V₂Cr₆Mn in C2/m, #12 was studied in r²SCAN, where its EFG tensor eigenvalue V_zz for V equals -0.99 ×10²¹ V/m², its η_Q(V) equals 0.77, its magnitude of C_Q(V) equals 1.24 MHz, its frequency of the uppermost V NQR line equals 0.249 MHz, its EFG tensor eigenvalue V_zz for Mn equals -2.06 ×10²¹ V/m² and its η_Q(Mn) equals 0.62.
CaMg₂Au₂Ga₂ in R3̄m, #166 was studied in r²SCAN, where its unscreened intraband plasma energy equals 5.74 eV, its smallest eigenvalue of the unscreened plasma frequency tensor equals 5.01 eV, its position of the lowest plasmon resonance equals 12.51 eV, its localised surface plasmon Q factor (−ε_1/ε_2) for 633 nm light equals 1.2, its fraction of incident sunlight absorbed by an opaque specimen equals 34 % and its daylight transmission at 10 nm thickness equals 50 %.
RbSb(SO₄)₂ in R32, #155 was studied in HSE, where its calculated E_gap equals 5.22 eV.
Au2InSn2 in P21/m was studied in r²SCAN, where its C44 equals 16.2 GPa, its C55 equals 18.2 GPa, its C66 equals 17.9 GPa, its C15 equals 2.5 GPa, its C25 equals 6.3 GPa and its C35 equals -0.2 GPa.
ZrTi₂In₅ in I4/mmm, #139 was studied in r²SCAN, where its number of 5p electrons per indium atom in filled states equals 2.2 and its normalized first moment of the occupied In 5p projected density of states about E_F equals -3.39 eV.
Within r²SCAN, Y₆Pd₂Au in Immm, #71 is found to have a Drude plasma energy ħΩ_p of 1.30 eV, a Fermi-surface rms average of v_F of 1.35 ×10⁵ m/s, a figure of merit ρ_0λ of 43.0 ×10⁻¹⁶ Ω m², a lowest free-carrier plasma energy of 1.22 eV, a max. plasma freq. of 1.34 eV and an electrical resistivity times electron mean free path (ρ·λ) for transport along the best axis of 40.5 ×10⁻¹⁶ Ω m².
TlAg₂SbCl₆ in R3̄, #148 was studied in r²SCAN+rVV10, where its number of 6s electrons per thallium atom in filled states equals 2.0, its Tl 6s-band center vs. VBM (occupied states) equals -3.57 eV, its number of 6p electrons per thallium atom in filled states equals 0.8, its number of 4d electrons per silver atom in filled states equals 9.9, its Ag 4d-band center vs. VBM (occupied states) equals -2.06 eV and its number of 5s electrons per antimony atom in filled states equals 2.0.
PbSbO₂Br in Cmcm, #63 was studied in r²SCAN, where its energy above the ground-state hull equals 0.0 meV per atom, its E_coh per atom equals 3.83 eV per atom, its volumetric mass density equals 7.26 g/cm^3 and its formation energy with SOC equals -1.278 eV per atom.
Ca₃SF₃ in R3̄, #148 was studied in r²SCAN, where its atomic volume equals 18.2 A^3/atom.
BaNpO₄(OH)·H₂O in P1̄, #2 was studied in r²SCAN, where its mean net atomic charge of Ba from Bader analysis equals 1.69 e, its mean net atomic charge of Np from Bader analysis equals 2.94 e, its mean net atomic charge of O from Bader analysis equals -1.08 e and its mean net atomic charge of H from Bader analysis equals 0.61 e.
Within r²SCAN, Ba₃Rh₇B₂ in R3̄m, #166 is found to have an electronic density of states at the Fermi level N(E_F) of 0.52 per eV per atom.
LaMgAuSn in F4̄3m, #216 was studied in r²SCAN, where its spectral reflectance R(λ) at 450 nm equals 53 %, its spectral reflectance R(λ) at 550 nm equals 62 %, its spectral reflectance R(λ) at 633 nm equals 62 % and its spectral reflectance R(λ) at 650 nm equals 60 %.